According to r2SCAN meta-GGA, NaCaSb (F-43m) has a density of 3.08 g/cm³, an energy above competing phases of 6 meV/atom and a cohesive energy of 2.86 eV/atom.
According to r2SCAN meta-GGA, MnCoB₄ (Pbam, no. 55) has a volume of 8.2 Å³ per atom.
At the r²SCAN+U level, Na3Fe2O5 (P21) shows an energy of formation of -1.61 eV per atom.
According to r²SCAN+rVV10, SrCdSb₂ (Pnma, no. 62) has a volume of 29.5 Å³ per atom.